{"compound": "α-Al2O3", "space_group": "R-3c", "system": "Ca on Al's site next to Y on Al's site, in its lowest form at each charge", "method": "DFT-HSE06", "remark": "not checked against measurements", "acceptor level (−1/0) above Ev [eV]": 1.19, "pressure coefficient of the (0/-1) transition level relative to the valence band maximum [meV/GPa]": 4, "pressure coefficient of EC − ε(0/-1) [meV/GPa]": 47}
{"compound": "elemental silicon", "system": "complex formed by substitutional tellurium and substitutional sulfur, total spin moment of 1 μB in the +1 charge state and 0 μB in the 0 charge state", "method": "DFT-HSE06", "remark": "depends on the cell's size", "donor level (0/+1) above Ev [eV]": 1.06, "donor level (0/+1) below Ec [eV]": 0.07}